monoclinic NaLi3H4Se4 [C2, monoclinic]
functional: r²SCAN+D3(BJ)
average electron effective mass: 0.40 m_e

monoclinic Cu2HfSTe2 [C2/m, monoclinic]
functional: r2SCAN
average electron effective mass: 1.01 m_e